Within r2SCAN+rVV10, the reaction O-H* + RuCpEt(CO)2 → O-Ru(C5H5)(CO)2* + C2H6 (RuCpEt(CO)2 = dicarbonyl(cyclopentadienyl)(ethyl)ruthenium) on a-SiO₂ (4.1 OH/nm²) (1.45 nm² of surface per supercell) (remark: this method missed its lab check on barriers; an approximate top, which may be no true saddle; one patch of a glass that a learned potential made; the slab has a lower form) is found to have a surface reaction barrier starting from the adsorbed state of 1.19 eV and an apparent activation energy relative to the separated reactants of 0.11 eV. An O atom (bonded to 1 Ga and 3 Zn at 1.84 to 2.05 Å) in InGaZnO₄ (amorphous) (melt-quench model no. 8, without defects) was studied in LAK on r2SCAN geometries (remark: such values missed their lab check; a learned potential made the glass), where its C_Q (e²qQ/h) of ¹⁷O equals -2.35 MHz.